Calculations on CeLi₂K₂Se₄ [C2/m] with r2SCAN+rVV10 shifted to the HSE06 gap yield a calculated onset above band gap of 0.38 eV, an onset of direct absorption at 10 per μm of 2.35 eV, a direct absorption at 589 nm of 0.048 per μm and an efficiency of an ideal solar cell 0.5 μm thick by direct absorption of 14.8 %.

With r2SCAN shifted to the HSE06 gap, we obtain for Mo₂VS₄ [C2/c] a calculated onset above band gap of 0.09 eV, an onset of direct absorption at 10 per μm of 1.48 eV, a direct absorption at 589 nm of 28 per μm and an efficiency of an ideal solar cell 0.5 μm thick by direct absorption of 30.8 %.

Calculations on Pt₂NiCuO₆ [Cmmm] with r2SCAN+U shifted to the HSE06 gap yield a calculated onset above band gap of 0.73 eV, an onset of direct absorption at 10 per μm of 3.27 eV, a direct absorption at 589 nm of 0.00 per μm and an efficiency of an ideal solar cell 0.5 μm thick by direct absorption of 5.1 %.

Calculations on K3NaAg2P2 [Pm] with r2SCAN+rVV10 shifted to the HSE06 gap yield a calculated onset above band gap of 0.40 eV, an onset of direct absorption at 10 per μm of 2.24 eV and an efficiency of an ideal solar cell 0.5 μm thick by direct absorption of 17.9 %.

With r2SCAN shifted to the HSE06 gap, we obtain for Gd4N2SeS2 [C2/m] a calculated onset above band gap of 0.94 eV, an onset of direct absorption at 10 per μm of 3.42 eV, a direct absorption at 589 nm of 0.00 per μm and an efficiency of an ideal solar cell 0.5 μm thick by direct absorption of 6.1 %.

Calculations on Na3ScNp2S6 [C2/m] with r2SCAN shifted to the HSE06 gap yield a calculated onset above band gap of 0.34 eV, an onset of direct absorption at 10 per μm of 1.80 eV, a direct absorption at 589 nm of 19 per μm and an efficiency of an ideal solar cell 0.5 μm thick by direct absorption of 22.0 %.

Calculations on scandium sesquisulfide [R3̄] with r2SCAN shifted to the HSE06 gap yield a calculated onset above band gap of 0.48 eV, an onset of direct absorption at 10 per μm of 3.10 eV, a direct absorption at 589 nm of 0.00 per μm and an efficiency of an ideal solar cell 0.5 μm thick by direct absorption of 4.8 %.

With r2SCAN+U shifted to the HSE06 gap, we obtain for Mo₅KO₁₃ [P2₁] a calculated onset above band gap of 0.21 eV, an onset of direct absorption at 10 per μm of 1.27 eV, a direct absorption at 589 nm of 18 per μm and an efficiency of an ideal solar cell 0.5 μm thick by direct absorption of 15.2 %.

With r2SCAN shifted to the HSE06 gap, we obtain for Cu₂BaGeS₄ [P3₁21] a calculated onset above band gap of 0.05 eV, an onset of direct absorption at 10 per μm of 3.00 eV, a direct absorption at 589 nm of 0.00 per μm and an efficiency of an ideal solar cell 0.5 μm thick by direct absorption of 13.2 %.

With r2SCAN+rVV10 shifted to the HSE06 gap, we obtain for InKBrCl [P4mm] a calculated onset above band gap of 0.02 eV, an onset of direct absorption at 10 per μm of 2.85 eV, a direct absorption at 589 nm of 1.6 per μm and an efficiency of an ideal solar cell 0.5 μm thick by direct absorption of 20.5 %.

With r2SCAN+rVV10 shifted to the HSE06 gap, we obtain for ULi₂I₆ [P3̄1c] a calculated onset above band gap of 0.02 eV, an onset of direct absorption at 10 per μm of 3.47 eV, a direct absorption at 589 nm of 0.00 per μm and an efficiency of an ideal solar cell 0.5 μm thick by direct absorption of 4.2 %.

With r2SCAN+rVV10 shifted to the HSE06 gap, we obtain for Bi₂ScLiCs₂ [Ibam] a calculated onset above band gap of 0.30 eV, an onset of direct absorption at 10 per μm of 2.21 eV, a direct absorption at 589 nm of 6.1 per μm and an efficiency of an ideal solar cell 0.5 μm thick by direct absorption of 25.1 %.